Computed values

Calculations on the reaction Ir(PF3)* → Ir* + PF3* on Si-terminated IrSi(011) (axes b < a < c) precovered with 10.2 P per nm² (simulation cell of 1.57 nm² in the surface plane) with rev-vdW-DF2 yield a d(Ir–P) at the transition state for the bond being cleaved of 4.07 angstrom, an imaginary frequency of the transition state (magnitude, rigid slab) of 24 cm^-1, a total net Bader charge of the adsorbed species in the TS geometry of -0.44 e and a change in forward activation energy on including zero-point energy of -0.04 eV.